Computed values

- breaking of the Ge–Cl bond in Ge(OH)3-Cl by aqueous OH⁻, 3 further explicit waters, etchant at 1 mol/L, an alternative to the lowest path found, associative path: DLPNO-CCSD(T)/CBS//B3LYP-D4 plus ωB97M-V/SMD solvation (remark: this method missed its lab check) Gibbs energy barrier at 25 °C (largest rise from the reactants or any minimum reached first) 49.7 kJ/mol
- monoclinic Ga2O3, arsenic replacing oxygen, threefold (two tetrahedral Ga neighbors) O site, charge +1: PBEsol on-site force constant of As (softest direction) 15.1 eV/Å², on-site force constant of As (intermediate direction) 20.7 eV/Å², on-site force constant of As (stiffest direction) 24.9 eV/Å²
- freestanding (112)-oriented tetragonal Hf0.5Zr0.5O2 (P42/nmc) thin film with a thickness of 5 cation layers, indexed on a 3.6 × 3.6 × 5.2 Å cell, Hf and Zr in alternate planes, bare: HSE06 on r2SCAN+rVV10 geometries (remark: not checked against measurements; the film left that phase as it relaxed, and what it became depends on the search; the k-mesh can miss a band edge) ionisation energy (mean of both faces) 7.07 eV, electron affinity (mean of both faces) 2.26 eV, theoretical band gap (counting any surface states) 4.82 eV
- α-cristobalite SiO2(101) surface with 4.9 single silanol groups per nm², band of the skeletal bend at CH bonded to two C and Hf (mixed with the bend of CH bonded to two C and Hf; skeletal bend at Hf bonded to five C, two N and O; the higher in wavenumber of 2 such; 2 modes per cell) at the reacting site after the step O-H* + HfCp(NMe2)3 → O-Hf(C5H5)(NMe2)2* + HNMe2, 1.6 nm² cell: r2SCAN+rVV10 (remark: such values missed their lab check in r2SCAN+rVV10; the product may have lower forms) harmonic wavenumber (intensity-weighted mean) 861 cm-1
- reaction Mo((CH3)3CN)2(N(CH3)2)2(g) + 24 N2O(g) → Mo(s) + 12 CO2(g) + 15 H2(g) + 26 N2(g): optB88-vdW//rev-vdW-DF2 (remark: this method missed its lab check, putting depositions too far uphill) electronic reaction energy -50.50 eV, reaction free energy with each gas at 1 bar (200 °C) -72.61 eV, reaction free energy with each gas at 1 bar (300 °C) -76.37 eV, reaction free energy with each gas at 1 bar (400 °C) -80.21 eV
- GaP [#216], 90° Shockley partial dislocation, Burgers vector 1/6⟨112⟩, line along ⟨110⟩, glide plane (111), core structure: glide set, with the single-period reconstruction, dipole array with cores 19 Å apart: dielectric-dependent r2SCAN hybrid on r2SCAN geometries (remark: not checked against measurements; the cell has little or no gap, so it may not be converged) line energy (core, elastic and stacking fault parts, mean of the Ga and P cores) 0.703 eV/Å
- SiBr3CH3 adsorbed on the W (110) facet: detailed balance with unit sticking on optB88-vdW//rev-vdW-DF2 (remark: the same calculation in rev-vdW-DF2 missed its lab check on binding energies) log10 of the desorption rate constant in s⁻¹ (200 °C) 7.1, log10 of the desorption rate constant in s⁻¹ (300 °C) 8.7, log10 of the desorption rate constant in s⁻¹ (400 °C) 9.8
- bare Ru(0001) slab, tricarbonyl(trimethylenemethane)ruthenium adsorbed on a full inhibitor layer of C6H6 (bound by C6H6 → C6H6*; 2.5 per nm²), 1.57 nm² cell, gas at 10 Pa: transition-state theory on optB88-vdW//r2SCAN+rVV10 (remark: not checked against measurements; with estimated vibrations) log10 of the equilibrium fractional coverage by the intact molecule, ignoring reactions (250 °C) -8.5
- gas-phase dissociation RhCp(CO)(PF3)⁻ → Rh(CO)(PF3) + Cp⁻: ωB97M-V//ωB97X-D3(BJ) (remark: not checked against measurements) dissociation energy at 0 K 2.71 eV
- Sn_Mo in free-standing monolayer 2H-MoTe2: HSE06 (remark: may be a broken-symmetry spin state; such sites, shapes and spins missed their lab check) net spin moment (charge -1) 1 μB, net spin moment (charge -2) 0.0 μB
- amorphous InGaZnO4 with a low mass density of 5.24 g cm⁻³, O atom (bonded to 2 In and 1 Ga; to 3 In and 1 Ga without the defect; 3.14 Å from the defect) at an O vacancy holding one H (charge -1; as H on metal; the missing O was bonded to 1 In, 2 Ga and 1 Zn; nearest metals Zn at 1.6 Å, In at 2.0 Å, Ga at 2.3 Å, In at 3.2 Å and Ga at 3.4 Å): r2SCAN (remark: not checked against measurements; a learned potential made the glass; it may ionize in a larger cell; metals trap two of the electrons, and in HSE06 such forms are almost never as stable as charge +1; without the cell's charged background, about 0.2 eV higher per unit of positive charge; with the core hole its sign may differ) initial-state O 1s binding-energy shift (relative to its element's mean in the defect-free film) 0.14 eV, initial-state O 1s binding-energy shift (relative to the same atom without the defect) 0.04 eV
- reaction Ta(N(CH3)2)2* + H* → Ta(N(CH3)2)* + HN(CH3)2* on Si-terminated TaSi2(10-12): r2SCAN+rVV10//rev-vdW-DF2 (remark: this method puts whole depositions too far uphill) reaction energy (each species adsorbed separately) 0.41 eV
- free pair of neutral chlorine and tungsten atoms, lowest electronic state found, spin-unrestricted: scalar-relativistic r2SCAN expectation value of S² (1.3 Å apart) 0.75, expectation value of S² (1.4 Å apart) 0.75, expectation value of S² (1.5 Å apart) 3.77, expectation value of S² (1.6 Å apart) 3.77, expectation value of S² (1.8 Å apart) 8.76, expectation value of S² (2 Å apart) 8.76
- non-crystalline sp² BN, reaction B-N + H2 → B-H + H-N of one molecule with one B-N bond, at one 1.48 Å bond picked for a low transition state, with the attacked B bonded to 3 N, and the leaving N to 3 B at angles of 102° and 143° to the bond: PBE0-D3(BJ) on r2SCAN+rVV10 geometries (remark: the same calculation in r2SCAN+rVV10 missed its lab check on reaction energies; the glass is a bond-switching model; other bonds change too) reaction energy (from the free gas and the empty glass, negative if favourable) -1.77 eV
- Li5Ni3N3 [#189], (11-20) top surface, current along [0001], single crystal with fully diffuse surfaces: r2SCAN + a Boltzmann size-effect model (remark: not checked against measurements; its bulk resistivity comes from a calculation that missed its lab check) thin-film resistivity at 295 K (5 nm thick) 1.63 μΩ cm, thin-film resistivity at 295 K (10 nm thick) 1.30 μΩ cm, thin-film resistivity at 295 K (20 nm thick) 1.12 μΩ cm
- gaseous MnCp⁺, sextet, cation of: (cyclopentadienyl)manganese: ωB97X-D3(BJ) Hirshfeld charge on the Mn atom 0.83 e, Hirshfeld charge on the cyclopentadienyl ligand 0.17 e, Hirshfeld spin population on the Mn atom 4.63, Hirshfeld spin population on the cyclopentadienyl ligand 0.37
- amorphous InGaZnO_x (In/Ga/Zn molar ratio 2/1/2), O atom (bonded to 3 In and 1 Zn at 2.07 to 2.18 Å), defect-free, quenched sample 4: LAK on r2SCAN geometries (remark: such values missed their lab check; a learned potential made the glass) quadrupole coupling C_Q of ¹⁷O 1.47 MHz
- Σ43 (335)[1-10] symmetric tilt grain boundary in fcc Ir: RPBE (remark: the same calculation in r2SCAN missed its lab check; may depend on the cell's size) grain boundary energy 1.306 J/m²
- amorphous In-Ga mixed oxide with a molar In-to-Ga ratio of 3:1, O atom (bonded to 4 In; 3.76 Å from the defect) at interstitial H (charge -1; as H on metal; nearest metals In at 1.7 Å, Ga at 2.3 Å, In at 3.0 Å, Ga at 3.2 Å and Ga at 3.2 Å): r2SCAN (remark: not checked against measurements; a learned potential made the glass; the structure isn't a minimum in HSE06; usually not the lowest form at this charge; includes a lasting rearrangement of the glass; without the cell's charged background, about 0.2 eV higher per unit of positive charge; with the core hole its sign may differ) initial-state O 1s binding-energy shift (relative to its element's mean in the defect-free film) 0.21 eV, initial-state O 1s binding-energy shift (relative to the same atom without the defect) 0.11 eV
- hydroxylated monoclinic HfO2(-111) with 2.3×10¹⁴ cm⁻² terminal and 2.3×10¹⁴ cm⁻² bridging OH groups, reaction O-H* + Ta(NMe2)5 → O-Ta(NMe2)4* + HNMe2 (first ligand exchange), 1.31 nm² cell: r2SCAN+rVV10 (remark: this method missed its lab check on barriers; a barrierless path may exist) activation barrier (from the adsorbed state) 0.08 eV, transition-state energy (relative to the separated reactants) -1.47 eV, reverse barrier (from the adsorbed products) 0.55 eV, overall barrier (largest rise from any state to a later one, desorption included) 0.88 eV
- Si, carbon–germanium defect pair (C_i–Ge_Si), charge +1, spin 1/2, about Cs symmetry: r2SCAN on HSE06 geometries (remark: sensitive to the k-mesh) net spin on all the C atoms 0.53 electrons, net spin on all the Ge atoms 0.00 electrons, net spin on all the Si atoms 0.47 electrons
- polar orthorhombic (Pca21) Hf0.5Zr0.5O2 with Ga on 6.25% of the cation sites and compensating vacancies on 1.56% of the O sites, (111) film at +2% biaxial strain, one quasi-random Hf15Zr15Ga2O63 cell, single domain, axis 1 the long one and 3 along the polarization as counted from fluorite: r2SCAN+rVV10 (remark: not checked against measurements) piezoelectric constant e31 -2.74 C/m², piezoelectric constant e32 -2.10 C/m², piezoelectric constant e15 -0.45 C/m², piezoelectric constant e24 0.78 C/m²
- gas-phase reaction Nb(SiH3)F4 → NbF4 + SiH3: CCSD(T)//PBE0-D3(BJ) (remark: not checked against measurements) bond dissociation enthalpy at 298 K 176.8 kJ/mol
- gaseous SnO2⁻, doublet, anion of: tin dioxide: ωB97X-D3(BJ) harmonic wavenumber (mode 1 of 3 in ascending order) 189 cm-1, harmonic wavenumber (mode 2 of 3 in ascending order) 672 cm-1, harmonic wavenumber (mode 3 of 3 in ascending order) 705 cm-1